[PBEsol on HSE06 geometries] rutile SnO2 (P42/mnm, #136), Ca atom occupying a Sn lattice site (Ca_{Sn}), charge 0, spin 1, about C2v symmetry, nucleus: Sn with 6 O at 2.06 to 2.07 Å, 3.63 Å from the atom with the most spin, mean of 2 alike: spin-up minus spin-down electron count in the atom's Voronoi cell = -0.001 electrons
[r2SCAN with HSE06 band edges] GaAl3P4 (gallium aluminum phosphide) (P-43m, #215), Ni atom occupying an Al lattice site (Ni_{Al}), ordered phase of the alloy, optimal growth conditions for incorporation, chemical potentials of -0.66 eV (Ni) and -1.19 eV (Al) relative to their elemental references (remark: not checked against measurements): formation energy in the 0 charge state with the Fermi level at the valence band maximum = 1.96 eV, formation energy in the -1 charge state with the Fermi level at the valence band maximum = 2.96 eV, formation energy in the -2 charge state with the Fermi level at the valence band maximum = 5.07 eV, formation energy (EF = Eg/2) = 1.80 eV
[r2SCAN] a-In–Ga–Zn–O with cation ratio In:Ga:Zn = 1:1:2, O atom (bonded to 2 In and 2 Zn; 2.52 Å from the defect) at an O vacancy holding one H (charge -1; as H on metal; the missing O was bonded to 1 In and 3 Zn; nearest metals Zn at 1.7 Å, In at 1.8 Å, Zn at 2.2 Å, Zn at 2.5 Å and Zn at 3.5 Å) (remark: not checked against measurements; a learned potential made the glass; it may ionize in a larger cell; metals trap two of the electrons, and in HSE06 such forms are almost never as stable as charge +1; without the cell's charged background, about 0.2 eV higher per unit of positive charge; with the core hole its sign may differ): initial-state ΔBE(O 1s) vs. the O mean in the defect-free film = -0.23 eV, O 1s BE shift (initial state only, same atom, defective minus pristine) = -0.05 eV
[harmonic transition-state theory on rev-vdW-DF2] reaction Ru(EtCp)2* → Ru(cyclo[C(CH2CH3)CCHCHCH])(EtCp)* + H* on Ru(10-15) precovered with 1.2 (EtCp) per nm², surface cell area 1.69 nm² (remark: this method missed its lab check on clean surfaces' barriers; an adsorbate's ring lies on the surface, and has nearly left its metal; an adsorbed state may be short-lived; may be too fast, as any rise to the separated fragments isn't counted): base-10 logarithm of the forward reaction rate constant in s⁻¹ at 200 °C = 9.2, base-10 logarithm of the forward reaction rate constant in s⁻¹ at 300 °C = 9.8, base-10 logarithm of the forward reaction rate constant in s⁻¹ at 400 °C = 10.2
[HSE06-D3(BJ)//r2SCAN+rVV10] otherwise clean AlAs(110), reaction CH3* + H* → CH4(g) (recombinative desorption) at two top atoms that face each other across a trough (Al-CH3 and As-H), 1.36 nm² cell (remark: its k-points omit Γ, so the gap may be too wide): post-reaction slab LUMO (vs. vacuum, any volatile product removed) = -3.80 eV
[r2SCAN with semicore states] amorphous Ga2O3, O atom (bonded to 3 Ga at 1.82 to 1.93 Å) (the higher in coupling of 2 such), defect-free, quenched sample 7 (remark: such values missed their lab check; a learned potential made the glass): nuclear quadrupole coupling constant C_Q of ¹⁷O = 6.18 MHz
[PBEsol] polar orthorhombic HfO2 (space group 29) with cation-site Lu at 6.25% and compensating O vacancies on 1.56% of the O sublattice, single-domain (001) epitaxial film at -2% in-plane biaxial strain, single Hf30Lu2O63 SQS, 1 ∥ long axis, 3 ∥ polarization defined relative to the fluorite phase (remark: not checked against measurements): elastic constant C11 = 437 GPa, elastic constant C22 = 393 GPa, elastic constant C33 = 415 GPa, elastic constant C23 = 149 GPa, elastic constant C13 = 144 GPa, elastic constant C12 = 197 GPa
[HSE06] cubic In2O3, Ag atom occupying an In lattice site (Ag_{In}), charge +1, spin 1/2, on the In site with 6 O at a mean 2.18 Å, about Ci symmetry, nucleus: In with 6 O at 2.12 to 2.26 Å, 3.34 Å from the atom with the most spin, mean of 2 alike: e²Qq/h of ¹¹⁵In = 145 MHz, electric field gradient asymmetry parameter = 0.76, spin-up minus spin-down electron count in the atom's Voronoi cell = -0.001 electrons, PAW-sphere s spin population of the atom = -0.001 electrons
[RPBE on r2SCAN geometries] NbC (niobium carbide) (Fm-3m, #225), Ga interstitial defect (Ga_{i}) (remark: not checked against measurements; the ideal crystal is unstable in this method; it pushes an atom of C off its site): Ga defect formation energy (reference: elemental bulk Ga) = 7.32 eV
[LDA] perovskite BaTiO3 with 1 Zn for Ti and 2 Nb for Ti in 8 formula units, lowest arrangement found, stress-free, space group Cm, pseudocubic axes a ≤ b ≤ c (remark: not checked against measurements): a = 3.982 Å, b-axis lattice constant = 3.982 Å, length of lattice vector c = 3.986 Å, V_cell/Z = 63.21 Å³, average cation–anion–cation bond angle between linked octahedra = 175.4 degrees, max(abs(α − 90°), abs(β − 90°), abs(γ − 90°)) = 0.1 degrees
[B3LYP-D4/C-PCM] the second transition state in the aqueous cleavage of the Si-Ge bond of SiF3-Ge(SiH3)3 (a cluster model of SiGe) by water, 3 further explicit waters, in pure water, associative path; at this point: Si-Ge breaks: internuclear distance of the scissile Si–Ge bond to the leaving group = 3.104 Å, imaginary frequency magnitude = 76 cm^-1
[rev-vdW-DF2//r2SCAN+rVV10] HfF4(-111) surface, ligand transfer F* + HCl → Cl* + HF, which hands Cl to a top Hf atom (originally bonded to 6 F), 1.78 nm² surface cell (remark: not checked against measurements): energy of the most stable bound configuration located relative to reactants at infinite separation = -0.41 eV, reaction energy from the most strongly bound state found to the separated products = 0.64 eV
[r2SCAN+rVV10] amorphous Si3N4 with NH2 and NH surface densities of 4.3 and 4.3 nm⁻², etch step (*N)SiF3 + HF(g) → *NH + SiF4(g) (HF breaking the last Si-N back bond, with a neighbouring group of the surface as the proton's relay; once the site has reacted with 2 HF), Si site with initial Si-F bond lengths of 1.57, 1.58 and 1.59 Å and Si-N of 1.68 Å, cleavage of the 1.68 Å bond, 1.16 nm² surface cell (remark: its edge-sharing tetrahedra may be unusually reactive; one patch of a glass that a learned potential made; one site of one small amorphous model; the reference surface relaxed to a lower form; the surface is metastable, as it has a lower form): position of the slab's highest occupied electronic level after the step and loss of any gaseous product (vacuum level set to zero) = -4.65 eV, E_LUMO of the reacted slab (E_vac = 0, any gas product removed) = -0.75 eV, dipole moment change Δμz per cell (z pointing out of the surface, after minus before the step, any volatile product removed) = 0.28 e Å
[LAK on r2SCAN geometries] non-crystalline In-Ga oxide of metal composition In:Ga = 1:1, Ga atom (bonded to 5 O; 3.24 Å from the defect) at an O vacancy holding one H (charge -1; as H on metal; the missing O was bonded to 1 In and 2 Ga; nearest metals Ga at 1.7 Å, In at 2.0 Å, Ga at 3.0 Å, Ga at 3.5 Å and Ga at 3.5 Å) (remark: such values missed their lab check; a learned potential made the glass; it may ionize in a larger cell; metals trap two of the electrons, and in HSE06 such forms are almost never as stable as charge +1; includes a lasting rearrangement of the glass): ⁷¹Ga quadrupolar coupling constant C_Q = 16.7 MHz
[HSE06] o-HfO2 (Pca21, #29), Sr–Ta defect pair (Sr_{Hf}–Ta_{Hf}), most stable configuration of each charge state (remark: not checked against measurements): change in defect formation energy at -1.5% volumetric strain under hydrostatic deformation, charge state -1, Fermi level at the VBM = 227 meV, change in defect formation energy at +1.5% volumetric strain under hydrostatic deformation, charge state -1, Fermi level at the VBM = -227 meV, change in defect formation energy at -2% biaxial strain in the (001) plane for charge state -1, with the Fermi level at the VBM = 342 meV, change in defect formation energy at +2% biaxial strain in the (001) plane for charge state -1, with the Fermi level at the VBM = -418 meV, ΔEf (q = -1, EF = E_VBM) at -1% strain under uniaxial stress along [100] = 42 meV, ΔEf (q = -1, EF = E_VBM) at +1% strain under uniaxial stress along [100] = -47 meV
[LAK on r2SCAN geometries] amorphous In-Ga oxide (In:Ga = 1:5), O atom (bonded to 1 In and 3 Ga at 1.82 to 2.28 Å), defect-free, quenched sample 7 (remark: such values missed their lab check; a learned potential made the glass; the sign means little, as η is near 1): nuclear quadrupole coupling constant C_Q of ¹⁷O = -4.08 MHz
[rev-vdW-DF2] HCHO(ads) on Mo(110) with an initial EtCp coverage of 2.3 per nm², surface cell area 1.75 nm²: q_Bader(ads) = -1.02 e, work function shift upon adsorption = 0.07 eV, wavenumber of the stiffest harmonic adsorbate mode = 2902 cm^-1
[r2SCAN with semicore states] amorphous Ga-Zn oxide (Ga:Zn = 1:1), Zn atom (bonded to 4 O at 1.85 to 2.03 Å), defect-free, quenched sample 3 (remark: such values missed their lab check; a learned potential made the glass): ⁶⁷Zn quadrupolar coupling constant C_Q = -25.1 MHz
[DD-r2SCAN] alpha-Al2O3 (R-3c, #167), Nb atom occupying an Al lattice site (Nb_{Al}), total magnetization (μB): 0 for q = +2, 1 for q = +1: (+/2+) double donor level above the valence band = 4.41 eV, (+/2+) double donor level below the conduction band = 5.74 eV
[RPBE on r2SCAN geometries] Ti2AlN (titanium aluminum nitride) (P63/mmc, #194), Ca diffusion by exchange with a vacancy, occupying the Al lattice site, associated with a missing Al atom (remark: the same calculation in r2SCAN missed its lab check; diffusion in real samples may be far faster): Ea for diffusion, equilibrium cv, vs. bulk Al = 3.46 eV
[HSE06 ΔSCF] nitrided SiO2 on 4H-SiC(11-20), O atom (bonded to 2 Si at 1.59 to 1.74 Å with an angle of 128°; 2.2 Å from the defect's centre; 4.0 Å into the amorphous SiO2 from the interface) at interstitial H (charge -1; 3.5 Å into the amorphous SiO2 from the interface) in a stack (remark: atoms' shifts narrowly missed their lab check; one small model of the interface): ΔEB(O 1s) relative to the same atom in the defect-free system = -2.46 eV
[r2SCAN] N_O defect near the interface of SiO2 with the polar faces of Al0.25Ga0.75N, 1.3 Å into amorphous SiO2 from interface 1 (metal-polar Al0.25Ga0.75N(0001)/SiO2), site bonded to 1 Ga and 2 Si (remark: one site in one model; the same calculation in HSE06 missed its lab check): effective correlation energy U for defect charge q = 0 = 1.67 eV
[TASK on r2SCAN geometries] GaAlAs2 (P-4m2) with Cd on 3.12% of the Ga sites (3.4×10²⁰ cm⁻³), ordered alloy, periodic array of neutral dopants, at the undoped r2SCAN lattice, no spin-orbit coupling (remark: the same calculation in HSE06 missed its lab check): calculated Δ(EC − EV) on doping for the host-like band edges = -0.046 eV
[HSE06 on r2SCAN geometries] non-crystalline In-Ga oxide of metal composition In:Ga = 3:1, O atom (bonded to 3 In and 1 Ga; 3.03 Å from the defect) at an O vacancy holding two H (charge 0; as two H on metals; the missing O was bonded to 2 In and 2 Ga; nearest metals Ga at 1.8 Å, In at 2.3 Å, Ga at 2.5 Å, In at 2.6 Å and Ga at 3.5 Å) (remark: such values missed their lab check; a learned potential made the glass): nuclear quadrupole coupling constant C_Q of ¹⁷O = 3.44 MHz
[PBEsol on HSE06 geometries] cubic Y2O3 (Ia-3, #206), Si–H defect pair (Si_{Y}–H_{i}), charge +1, spin 1/2, on the Y site with 6 O at a mean 2.28 Å, about C1 symmetry, nucleus: O with 1 Si at 1.67 Å and 3 Y at 2.34 to 2.63 Å, 1.67 Å from the atom with the most spin (remark: this charge is never the stable one): Fermi contact hyperfine coupling a_iso of ¹⁷O = -64.5 MHz, ¹⁷O anisotropic HFCC A_aniso (A∥ = A_iso + 2A_aniso) = -11.7 MHz, electric quadrupole interaction constant eQV_zz/h of O-17 = -2.92 MHz, spin-up minus spin-down electron count in the atom's Voronoi cell = 0.078 electrons
[LAK on r2SCAN geometries] a-In–Ga–Zn–O with cation ratio In:Ga:Zn = 3:1:2, In atom (bonded to 5 O and 1 H; to 6 O without the defect; 2.07 Å from the defect) at an O vacancy holding one H (charge -1; as H on metal; the missing O was bonded to 1 In, 1 Ga and 2 Zn; nearest metals Ga at 2.0 Å, Zn at 2.1 Å, Zn at 2.1 Å, In at 2.5 Å and Ga at 3.3 Å) (remark: such values missed their lab check, which had only other elements; a learned potential made the glass; it may ionize in a larger cell; metals trap two of the electrons, and in HSE06 such forms are almost never as stable as charge +1): ¹¹⁵In nuclear quadrupole coupling constant (C_Q) = -160 MHz
[optB88-vdW//rev-vdW-DF2] chlorine loss from adsorbed SiH3Cl (SiH3Cl* → SiH3* + Cl*) on the Si-terminated C54-TiSi2(111) slab carrying 3.7 preadsorbed N(CH3)2/nm², surface cell area 1.36 nm² (remark: the same calculation in rev-vdW-DF2 missed its lab check on clean surfaces' barriers; the layer rearranges into a higher form than its reference, and a lower one may exist): Ea of the reverse step, with the products adsorbed apart as the reference = 1.00 eV, transition-state energy referenced to the vapor-phase reactant = 0.45 eV, TS energy shift, covered minus clean surface, gas-referenced = 0.43 eV
[rev-vdW-DF2] Ti(C6H6)* dissociation to Ti* + C6H6* over Si/Ti-terminated Ti5Si3(0001) (remark: this method puts whole depositions too far uphill; the program warned about an electronic state): ΔEr (each adsorbed species calculated separately) = 0.37 eV
[HSE06 on r2SCAN geometries] a-In–Ga–Zn–O with cation ratio In:Ga:Zn = 4:1:1, O atom (bonded to 2 In and 1 Ga; 2.87 Å from the defect) at interstitial H (charge +1; as a hydroxyl; nearest metals In at 2.5 Å, In at 2.5 Å, In at 2.8 Å, In at 3.0 Å and In at 3.3 Å) (remark: such values missed their lab check; a learned potential made the glass): nuclear quadrupole coupling constant C_Q of ¹⁷O = 4.57 MHz
[r2SCAN on r2SCAN+rVV10 geometries] non-crystalline Hf2Si2O5N2, one He atom, at one cell's bottleneck, in a ring of 2 Hf, 6 Si, 1 N and 7 O atoms, centred 1.97 Å from the nearest atom of the undisturbed glass, closest contact He to O 2.19 Å (remark: not checked against measurements; a learned potential made the glass): overall permeation barrier along the optimal minimum-energy path (MEP) through the glass, referenced to the isolated gas species = 0.66 eV, diffusion barrier (highest point on the lowest-barrier path through the glass, relative to the lowest-energy site) = 0.63 eV
[r2SCAN] Cu (Fm-3m, #225), ordered alloy with Mo substituting for 1 of 16 Cu atoms, Cu15Mo (neutral, Im-3m), loaded in tension along [110] with the transverse and shear stresses relaxed (remark: run without spin, though a magnetic state lies lower at the highest stress): true stress σ at a tensile strain of 8.1% = 4.53 GPa, true stress σ at a tensile strain of 8.8% = 4.26 GPa, true stress σ at a tensile strain of 10% = 3.38 GPa
[r2SCAN+rVV10] Zn-Zr codoped zincblende Al0.75Sc0.25N with 2.08% and 2.08% of the cations replaced, respectively, fully relaxed, single Al34Sc12ZrZnN48 SQS: CN_eff(Al) = 4.0, mean bond length of aluminum atoms = 1.907 Å, CN_eff(Sc) = 4.0, mean bond length of scandium atoms = 2.067 Å, CN_eff(Zn) = 4.0, mean bond length of zinc atoms = 2.036 Å